When the gas-phase reaction Mo(NtBu)2(StBu)2 → Mo(NtBu)2(StBu) + StBu is calculated with ωB97M-V//PBE0-D3(BJ) (remark: not checked against measurements), the bond strength as the dissociation enthalpy at T = 298 K is 325.9 kJ/mol, the reaction free energy at 298 K and 1 bar is 263 kJ/mol, the reaction free energy at 500 K and 1 bar is 217 kJ/mol and the reaction free energy at 700 K and 1 bar is 171 kJ/mol. We ran rev-vdW-DF2 on the band of the Si-Si stretch of SiH2 bonded to Cl and Si (mixed with the motion of the slab's own bonds; one mode per cell) at the reacting site after the step SiH2Cl2(g) → SiH2Cl* + Cl* (at an adatom and the nearest rest atom (bare Si and bare Si)) on clean Si(111)-2×2 with adatoms (1.5 nm² cell) (remark: not checked against measurements; the product may have lower forms) and found that its absolute IR intensity A per cell (E-field perpendicular to the surface) is 0.4 km/mol. When gaseous Ta(vinyl)Cl4 (name: tetrachloro(vinyl)tantalum) is calculated with ωB97M-V without VV10//ωB97X-D3(BJ) (remark: not checked against measurements), the electronic contribution to the mean static polarizability is 19.0 Å³. We ran r²SCAN+rVV10 on a rearranged model of free-OH-bearing amorphous SiO2 with HF adsorbed at an areal density of 2.8 nm⁻² (periodic surface cell, 1.45 nm² in area) (remark: a rebuilt layer, which a real surface needn't reach; one patch of a glass that a learned potential made) and found that its initial mean Bader charge of surface Si later bonded to 1 added F is 3.34 e, its mean atoms-in-molecules (AIM) Bader charge after the modification for surface Si having 1 added F in its coordination shell is 3.37 e, its mean d(Si–O) of intact back bonds, pre-modification, surface Si receiving 1 added F is 1.632 angstrom and its mean bond distance from surface Si carrying 1 added F to its back-bonded O neighbours, intact bonds, after modification is 1.612 angstrom.